Computed values

compound  space group  functional  highest magnetic moment on any atom [μ_B]  J$_{s}$ [T]  E(lowest non-FM order) − E(FM) [meV per magnetic atom]
Mn$_{2}$SO$_{6}$H$_{2}$  C2/c  r2SCAN+U+rVV10  4.21  0.00  -19
VNbO$_{4}$  I-4  r2SCAN+rVV10  1.47  0.35  4